DFT results

MACE-MPA-0 (machine-learned potential) gives strontium zirconium tin oxide (Sr2ZrSnO6) (#123) (pressure: 8 GPa) a volume per atom of 13.6 Å^3/atom.